{"compound": "HfSnSiGeO8", "space_group": "Imm2", "method": "HSEsol", "remark": "doubtful: it includes the strain energy of another functional's geometry", "energy of mixing ΔE_mix (reference states: Sn2SiGeO8 and Hf2SiGeO8, both in space group Immm) [meV atom⁻¹]": 10.37}
{"compound": "HfSn3Si2Ge2O16", "space_group": "Pmm2", "method": "vdW-DF-cx", "remark": "doubtful: it includes the strain energy of another functional's geometry", "energy of mixing ΔE_mix (reference states: Sn2SiGeO8 and Hf2SiGeO8, both in space group Immm) [meV atom⁻¹]": 4.917}